crystal	space group	system	functional	remark	result	experimental value
SrTiGeO₅	No. 14	-	r2SCAN meta-GGA	-	E_f -2.86 eV per atom	-
alpha-silicon nitride	-	point defect Cr_Si	the study of a defect (r2SCAN, along one configuration coordinate)	-	full width at half-maximum (FWHM) of the defect-related PL band at 300 K 0.68 eV; Huang–Rhys parameter S of the defect center 8.6	-
Cu₇AuP₈N₁₆	No. 82	-	B3LYP	-	mass density 5.70 g/cc; energy above the convex hull of competing phases 109 meV/atom	-
V₂Mn₄Al₃	No. 164	(101̄3)-oriented surface	r2SCAN meta-GGA	-	O adsorption energy (r2SCAN) -2.226 eV	-
RhAlGe	No. 11	(100)-oriented surface	r2SCAN meta-GGA	-	E_surf 0.74 J/m^2	-
Zr₅NiSb₉	No. 85	-	r2SCAN meta-GGA	-	magnetic moment per atom 0.00 μ_B/atom	-
β-gallium oxide	-	-	HSE06 hybrid DFT	-	calculated Eg (direct) 4.26 eV	smallest direct gap = 4.9 eV (β, ARPES)
In₄Si₂O₈(OH)F₃	No. 7	-	HSE06 hybrid DFT	-	calculated Eg (direct) 4.54 eV	-
nickel arsenate	No. 64	-	HSE06 hybrid DFT	-	calculated E_gap 4.11 eV	-
ordered Bi₃In₅Te₀.₂₅Se₁₁.₇₅	No. 1	-	HSEsol	-	calculated Eg (direct) 1.82 eV; calculated band gap with SOC 1.38 eV; mass density 6.26 g/cc; energy above the convex hull of competing phases 87 meV/atom	-
NaFeTi₃O₈	No. 8	-	r2SCAN+U	-	E_f -2.86 eV per atom	-
DyMg₂Cu₉	No. 194	point defect Hᵢ	r2SCAN meta-GGA	4f moments left out	single-atom hydrogen binding energy in the host -0.17 eV; relaxation volume Ω_rel of an interstitial hydrogen atom 2.6 Å³; Δμ_tot of the cell upon incorporation of a single H atom 0.00 μB	-
tetragonal TlInTe2	I4/mcm	(100) surface	r2SCAN+rVV10	-	ionisation energy 5.52 eV	-
CaCdGa	Pnma	-	r2SCAN+rVV10	-	K0 52 GPa	-
CaZnPb	P63/mmc	(20-23) surface	r2SCAN meta-GGA	perhaps lowered by a distortion	E_surf 0.67 J/m^2	-
Td-tantalum iridium telluride	-	-	r2SCAN+D4	-	calculated E_gap 0.00 eV	-
PuRu₂Si₂	No. 139	(001)-oriented surface	RPBE	-	H adsorption energy (RPBE) -0.12 eV	-
PbTi₂O₅	No. 59	-	HSE06 hybrid DFT	-	E_f -2.67 eV per atom	-
AlTi₆GeN₄	No. 187	non-spin-polarized	r2SCAN meta-GGA	-	volume 11.7 Å3/atom	-
Ruddlesden–Popper NaPrTiO₄	-	-	HSE06 hybrid DFT	4f levels left out	calculated Eg (direct) 4.37 eV; calculated band gap with SOC 4.28 eV	-
Nb₅Sb₄	No. 87	(110)-oriented surface	RPBE	-	H adsorption energy (RPBE) 0.18 eV; RPBE adsorption energy of OH -0.69 eV; ΔE(*H) − ΔE(*OH) (GGA-RPBE) 0.87 eV	-
rubidium pentafluoroaluminate	No. 123	-	r2SCAN meta-GGA	-	volume 18.0 Å3/atom	-
magnesium oxide	-	-	HSE06+D3	-	magnetic moment per atom 0.00 μ_B/atom	-
palladium selenite	No. 12	gap: HSE06, wavelength: 589, thickness: 500	r2SCAN+rVV10 with independent particles and HSE06's gap, at long wavelengths	-	independent-particle refractive index in the long-wavelength limit 2.16; Δn(ω→0) in the IPA 0.277	-